{"compound": "ZrPbS", "space_group": "P4/nmm", "system": "-3% biaxial strain in the (001) plane", "method": "DFT (PBE)", "volume per atom [Å^3/atom]": 21.7}
{"compound": "Be-Ta compound Be₁₂Ta", "space_group": "#139", "method": "DFT (PBE)", "electronic DOS in a window of about ±0.4 eV centered on the Fermi energy [states/eV per atom]": 0.185}
{"compound": "K₂Co₆O₇ (potassium cobalt oxide)", "space_group": "#58", "method": "PBE+U", "lattice parameter along the a axis [Å]": 10.87, "lattice constant b [Å]": 11.01, "unit-cell parameter c [Å]": 3.375}
{"compound": "YCd₂InO₅ (yttrium cadmium indium oxide)", "space_group": "#194", "method": "SevenNet-0 (machine-learned potential)", "volume per atom [Å^3/atom]": 15.7}
{"compound": "GaIn₃Se₃S", "space_group": "#156", "method": "SevenNet-l3i5+D3(BJ) (machine-learned potential)", "polycrystalline shear modulus in the Voigt-Reuss-Hill approximation [GPa]": 11.95, "Young's modulus (Voigt–Reuss–Hill average) [GPa]": 31.80, "C11 [GPa]": 65.38, "C12 [GPa]": 33.51, "C13 [GPa]": 13.76, "C33 [GPa]": 42.67}
{"compound": "MgZnCrO₄ (magnesium zinc chromium oxide)", "space_group": "#95", "method": "PBE+U", "formation energy from the elements [eV atom⁻¹]": -2.23}
{"compound": "cubic perovskite PbMoO3", "space_group": "Pm-3m", "method": "PET-OMat-S (machine-learned potential)", "polycrystalline shear modulus in the Voigt-Reuss-Hill approximation [GPa]": 42.21, "Young's modulus (Voigt–Reuss–Hill average) [GPa]": 116.1, "C11 [GPa]": 197.9, "C12 [GPa]": 133.7, "C44 [GPa]": 50.69, "Poisson's ratio from the Hill-averaged bulk and shear moduli": 0.375}
{"compound": "Y₂MnCoO₆ (yttrium manganese cobalt oxide)", "space_group": "#187", "system": "biaxial ε∥ = +1%, (112̄0) plane", "method": "SevenNet-l3i5 (machine-learned potential)", "remark": "not the ground state", "strain energy [meV/atom]": -0.626, "half-trace of the in-plane stress tensor (compression negative) [GPa]": 1.163}
{"compound": "Nb3RuCN2", "space_group": "I4mm", "system": "at 4 GPa", "method": "DFT (PBE)", "electronic DOS in a window of about ±0.2 eV centered on the Fermi energy [states/eV per atom]": 0.580}
{"compound": "Ga₆PAs₂Sb₃", "space_group": "#6", "system": "uniaxial [001] strain of -0.75%", "method": "DFT (PBE)", "lattice parameter along the a axis [Å]": 5.939, "lattice constant b [Å]": 4.205, "unit-cell parameter c [Å]": 12.55, "D_calc [g/cc]": 5.111, "mean distance to the closest neighbouring atom [Å]": 2.508, "d_min(As–first shell) [Å]": 2.469}
{"compound": "GeBi3InSe7", "space_group": "P3m1", "method": "DFT (r2SCAN)", "directionally averaged hole effective mass (harmonic mean) [m_e]": 0.492}
{"compound": "ZnGeSi₂P₄", "space_group": "#82", "method": "DFT (PBE)", "volume per atom [Å^3/atom]": 20.1}
{"compound": "SiGe", "space_group": "P21/m", "method": "DFT (PBE)", "volume per atom [Å^3/atom]": 22.1}
{"compound": "Mn-Fe-Pd-Ni compound MnFe₂PdNi₈", "space_group": "#99", "system": "uniaxial [001] strain of -0.75%", "method": "DFT (PBE)", "net magnetization [μB per atom]": 1.20}
{"compound": "SnGeHf₂O₈", "space_group": "#35", "system": "under 8 GPa", "method": "DFT (PBE)", "calculated Eg [eV]": 2.60}
{"compound": "InAl₅Te₃Se₃", "system": "isolated sheet, biaxial in-plane strain ε = +4%", "method": "HSE06@PBE", "calculated Eg [eV]": 1.82}
{"compound": "Sn₃NbS₆Se₂", "space_group": "#8", "method": "DFT (PBE)", "remark": "doubtful", "electronic DOS in a window of about ±0.4 eV centered on the Fermi energy [states/eV per atom]": 0.274}
{"compound": "PbSrTi₂O₆ (lead strontium titanium oxide)", "space_group": "#99", "system": "uniaxial [110] strain of -3%", "method": "WC", "remark": "doubtful", "directionally averaged hole effective mass (harmonic mean) [m_e]": 1.450}
{"compound": "BiSb3SeTe5", "space_group": "Cm", "system": "+2.4% biaxial strain in the (100) plane", "method": "PBE+D3(BJ)", "lattice parameter along the a axis [Å]": 19.42, "lattice constant b [Å]": 4.358, "unit-cell parameter c [Å]": 7.561, "D_calc [g/cc]": 6.757, "mean distance to the closest neighbouring atom [Å]": 2.993, "d_min(Sb–first shell) [Å]": 2.829}
{"compound": "Pb₂HfTiO₆ (lead hafnium titanium oxide)", "space_group": "#123", "method": "DFT (PBE)", "D_calc [g/cc]": 9.053, "mean distance to the closest neighbouring atom [Å]": 2.161, "lattice parameter along the a axis [Å]": 4.089, "unit-cell parameter c [Å]": 8.082, "mean distance between the hafnium site and the 6 closest atoms [Å]": 2.068}
{"compound": "InGa₃P₄ (indium gallium phosphide)", "space_group": "#160", "system": "biaxial ε∥ = +1.6%, (112̄0) plane", "method": "PET-OMAD-S (machine-learned potential)", "volume per atom [Å^3/atom]": 21.9}
{"compound": "ZrVSe₄ (zirconium vanadium selenide)", "space_group": "#123", "method": "PW91", "remark": "doubtful: it includes the strain energy of another functional's geometry", "formation energy from the elements [eV atom⁻¹]": -0.67}
{"compound": "Ti-Nb-Co compound Ti₃NbCo₁₂", "space_group": "#65", "system": "biaxial ε∥ = -1.5%, (010) plane", "method": "DFT (PBEsol)", "volume per atom [Å^3/atom]": 10.8}
{"compound": "PbSi₅ (lead silicide)", "space_group": "#156", "method": "SevenNet-0 (machine-learned potential)", "remark": "doubtful: it relaxed to a cell whose proportions differ from the given one's by over 8%; without LO-TO splitting", "highest-frequency Γ mode without LO–TO splitting [1/cm]": 434}